When KLaTi2O6 in Pmm2, No. 25 (at the lattice parameters of KLaZr2O6) is calculated with GGA-PBE, the hole mass (harmonic mean over directions) is 1.735 m_e.

When Sr2SeSO6 in Pm, No. 6 is calculated with SCAN (remark: doubtful), the hole mass (harmonic mean over directions) is 2.997 m_e.

We ran GGA-PBEsol on BaSrZrPbO6 in Pmmm (on the lattice of BaSrZrTiO6) (remark: doubtful) and found that its hole mass (harmonic mean over directions) is 0.709 m_e.

We ran GGA-PBE on Hf3ZrO8 in P-4m2, No. 115 (remark: doubtful) and found that its hole mass (harmonic mean over directions) is 1.260 m_e.

When paraelectric LiTaO3 is calculated with GGA-PBEsol, the hole mass (harmonic mean over directions) is 1.700 m_e.

We ran GGA-PBEsol on HfZr3O8 in Amm2 (+0.5% uniaxial strain along [100]) (remark: doubtful) and found that its hole mass (harmonic mean over directions) is 1.619 m_e.

As measured, unstrained TiO2 (anatase, I41/amd) has a hole mass of 0.8 m_e (298 K). When TiO2-II in Pbcn, No. 60 (+2% strain along [010], no Poisson relaxation) is calculated with GFN1-xTB (tight binding), the hole mass (harmonic mean over directions) is 1.103 m_e, the energy relative to the unstrained cell is 2.328 meV/atom and the uniaxial stress, positive in tension is 4.065 GPa.

We ran PBE+D3(BJ) on defect chalcopyrite HgGa2Se4 in I-4 and found that its hole mass (harmonic mean over directions) is 0.234 m_e.